Calculated properties

## tetragonal scheelite BiVO4 (space group I41/a), (001) surface, 11.6 Å film
HSE03 results
ionization potential: 7.9 eV

## CuPt-ordered In2PAs (space group R3m), (11-20) surface, 6.3 Å film
DFT (PBEsol) results
ionization potential: 5.1 eV

## alpha-cristobalite silicon(IV) oxide(001) surface, 5.3 Å film
PW91 results
ionization potential: 8.1 eV
expt.: SiO2 (amorphous): ionisation energy = 9.4 eV

## hexagonal tripotassium antimonide(0001) surface, 21.4 Å film
DFT (PBEsol) results
ionization potential: 2.4 eV
expt.: K3Sb (phase not stated): ionisation energy = 2.6 eV (film, photoelectric threshold energy, photoemission threshold)